Computed values

[optB88-vdW//rev-vdW-DF2] HCOOH* → HCOO* + H* on Rh(111) precovered with 1.3 hfac nm⁻², 1.57 nm² cell, hfac: hexafluoroacetylacetonate (remark: the same calculation in rev-vdW-DF2 missed its lab check on clean surfaces' barriers): activation energy from the adsorbed reactant = 0.49 eV, transition-state energy relative to the separately adsorbed products = 1.04 eV
[rev-vdW-DF2] the reaction Ru(dmbd)(CO)3* → Ru(CH3C(CH)C(CH2)CH3)(CO)3* + H* on Ru(10-15), dmbd: 2,3-dimethylbutadiene (remark: this method missed its lab check; it probably has a faster way to split): activation energy from the adsorbed reactant = 0.59 eV, E_a,app (from the gas-phase reactant) = -4.25 eV
[RPBE//rev-vdW-DF2] reaction Ir(EtCp)(chd)* → Ir(chd)* + (EtCp)* on Ir(111) precovered with 3.7 NH per nm², 1.61 nm² cell, chd: 1,3-cyclohexadiene (remark: the layer has a lower arrangement that the search missed; the search may have missed a lower arrangement of the layer; DFT didn't follow the whole path; the saddle is mainly another motion than the bond's breaking; the reactant is unbound in this method, so this means little): activation energy from the adsorbed reactant = 2.57 eV
[optB88-vdW//rev-vdW-DF2] the reaction SiCl4* → SiCl3* + Cl* on Si-terminated NiSi2(111) precovered with 5.2 CH2CHCH2 per nm², 1.15 nm² cell (remark: the same calculation in rev-vdW-DF2 missed its lab check on clean surfaces' barriers; the surface itself rearranges; the layer has a lower arrangement that the search missed; the search may have missed a lower arrangement of the layer; the barrier may be too low, as DFT didn't follow the whole path): activation energy from the adsorbed reactant = 2.13 eV
[optB88-vdW//rev-vdW-DF2] dissociation of adsorbed SiH(CH3)3 into adsorbed Si(CH3)3 and H on Ni(111) (remark: the same calculation in rev-vdW-DF2 missed its lab check; the path may rise further; it probably has a faster way to split; only an estimate, as no saddle converged): activation energy from the adsorbed reactant = 0.31 eV, E_a,app (from the gas-phase reactant) = -0.23 eV
[r2SCAN+rVV10//rev-vdW-DF2] the reaction ScCp2Cl* → ScCpCl* + (Cp)* on Al/Sc-terminated Al3Sc(111) precovered with 15.3 Al per nm², 2.03 nm² cell (remark: the same calculation in rev-vdW-DF2 missed its lab check on clean surfaces' barriers; the surface itself rearranges; the layer rearranges into a higher form than its reference, and a lower one may exist; only an estimate, as no saddle converged; DFT didn't follow the whole path): activation energy from the adsorbed reactant = 1.18 eV, E_a,app (from the gas-phase reactant) = -0.38 eV
[RPBE//rev-vdW-DF2] the reaction Si(CH3)3(OC(CH3)(CHC(CH3)(O)))* → Si(CH3)2(OC(CH3)(CHC(CH3)(O)))* + CH3* on Pt(111) (remark: the reactant is unbound in this method, so this means little): activation energy from the adsorbed reactant = 1.56 eV
[optB88-vdW//rev-vdW-DF2] Ni(CO)(a) → Ni(a) + CO(a) on the Ni2Al3(10-11) surface terminated by Al (remark: the same calculation in rev-vdW-DF2 missed its lab check): activation energy from the adsorbed reactant = 0.89 eV
[RPBE//rev-vdW-DF2] reaction Ta(NH3)Cp(CO)3* → TaCp(CO)3* + NH3* on N-terminated ε-TaN(10-11) (remark: the top lies below the separated reactants or products): activation energy from the adsorbed reactant = -0.20 eV
[optB88-vdW//rev-vdW-DF2] reaction NiI* → Ni* + I* on Ni/Si-terminated NiSi(010) (axes b < a < c) (remark: the same calculation in rev-vdW-DF2 missed its lab check): activation energy from the adsorbed reactant = 0.26 eV
[r2SCAN+rVV10//rev-vdW-DF2] the reaction Ni(tmeda)* → Ni(CH3N(CH3)CH2CHN(CH3)CH3)* + H* on Al-terminated NiAl(100), tmeda: tetramethylethylenediamine (remark: the same calculation in rev-vdW-DF2 missed its lab check; the barrier may be too low, as DFT didn't follow the whole path): activation energy from the adsorbed reactant = 1.08 eV
[optB88-vdW//rev-vdW-DF2] the reaction CHCHCCHCCHCH* → CHCHCCHC* + C2H2* on Al/Cu-terminated η2-CuAl(001) (axes b < c < a) (remark: the same calculation in rev-vdW-DF2 missed its lab check): activation energy from the adsorbed reactant = 2.25 eV
[rev-vdW-DF2] Al(CH3)2* → Al(CH3)* + CH3* step on Al-terminated D0₂₃ ZrAl3(110) (remark: this method missed its lab check): activation energy from the adsorbed reactant = 0.01 eV
[optB88-vdW//rev-vdW-DF2] dissociation of adsorbed MoO2I2 into adsorbed MoO2I and I on Al-precovered Mo(110) (14.3 Al atoms per nm²), 1.12 nm² cell (remark: the same calculation in rev-vdW-DF2 missed its lab check on clean surfaces' barriers; it may split as it lands): activation energy from the adsorbed reactant = 0.38 eV
[rev-vdW-DF2] reaction Co(CH3CH(CH3)NCHCNCH(CH3)CH3)(iPr-dad)* → Co(iPr-dad)* + CH3CH(CH3)NCHCNCH(CH3)CH3* on Co/Si-terminated CoSi2(110), iPr-dad: 1,4-diisopropyl-1,4-diazabutadiene (remark: this method missed its lab check): activation energy from the adsorbed reactant = 0.87 eV
[rev-vdW-DF2] WOCl4* → WOCl3* + Cl* on W-precovered, Si-terminated tetragonal WSi2(112) (18.5 W/nm²), 1.24 nm² cell (remark: this method missed its lab check on clean surfaces' barriers; an adsorbed state may be short-lived; it may split as it lands; the layer is metastable; further bonds break past the saddle): activation energy from the adsorbed reactant = 0.12 eV
[RPBE//rev-vdW-DF2] elementary step SiCl4* → SiCl3* + Cl* on the Si-terminated (10-12) surface of NbSi2 at a preadsorbed Si coverage of 13.7 nm⁻², 1.53 nm² cell (remark: the layer has a lower arrangement that the search missed; the reactant is unbound in this method, so this means little): activation energy from the adsorbed reactant = 0.57 eV
[r2SCAN+rVV10//rev-vdW-DF2] reaction Hf(NH2)CpCl* → Hf(HCl)Cp(NH)* on Hf/N-terminated HfN(100) (remark: the same calculation in rev-vdW-DF2 missed its lab check; the path's real top is probably higher; probably too high; only an estimate, as no saddle converged; the top lies below the separated reactants or products): activation energy from the adsorbed reactant = 2.95 eV
[r2SCAN+rVV10//rev-vdW-DF2] CH2CCHN* → CH2CCN* + H*, Al/Cu-terminated θ-CuAl2(101) (remark: the same calculation in rev-vdW-DF2 missed its lab check; the surface itself rearranges): activation energy from the adsorbed reactant = 1.46 eV
[rev-vdW-DF2] reaction HCl* → Cl* + H* on Si-terminated PtSi(011) (axes b < a < c) precovered with 6.3 Cl per nm², 1.58 nm² cell (remark: this method missed its lab check on clean surfaces' barriers; the surface itself rearranges): activation energy from the adsorbed reactant = 0.69 eV, E_a,app (from the gas-phase reactant) = 0.52 eV, transition-state energy relative to that on the clean surface, both referenced to the gas phase = 0.63 eV
[rev-vdW-DF2] bromine loss from adsorbed MoOBr2 (MoOBr2* → MoOBr* + Br*) on the Mo/Si-terminated (110) slab of tetragonal MoSi2 (remark: this method missed its lab check): activation energy from the adsorbed reactant = 0.74 eV
[RPBE//rev-vdW-DF2] dissociation of adsorbed RhCl3 into adsorbed RhCl2 and adsorbed Cl on Si-terminated MnP-type RhSi(011) (axes b < a < c) precovered with 12.6 Si atoms/nm², 1.58 nm² cell (remark: the surface itself rearranges; the layer rearranges into a higher form than its reference, and a lower one may exist; it may split as it lands; the search may have missed a lower arrangement of the layer; only an estimate, as no saddle converged): activation energy from the adsorbed reactant = 0.45 eV
[optB88-vdW//rev-vdW-DF2] surface SiH3CH3 splitting into CH3 and SiH3, all adsorbed, on Co/Si-terminated CoSi(100) precovered with 8.5 Cl per nm², 1.17 nm² cell (remark: the same calculation in rev-vdW-DF2 missed its lab check on clean surfaces' barriers; the surface itself rearranges; the saddle has no imaginary mode on a rigid slab; the layer rearranges into a higher form than its reference, and a lower one may exist): activation energy from the adsorbed reactant = 3.28 eV, transition-state energy relative to the separately adsorbed products = 1.73 eV
[optB88-vdW//rev-vdW-DF2] reaction CO2* → CO* + O* on Si-terminated ZrSi2(021) (axes c < a < b) (remark: the same calculation in rev-vdW-DF2 missed its lab check): activation energy from the adsorbed reactant = 0.34 eV, E_a,app (from the gas-phase reactant) = -0.46 eV